Simulation summary

According to DFT (r2SCAN), V6Mo5Al (Immm) has a colour CIELAB (L*) of 82, a colour CIELAB (a*) of 1, a colour CIELAB (b*) of 2 and a colour CIELAB (C*) of 3.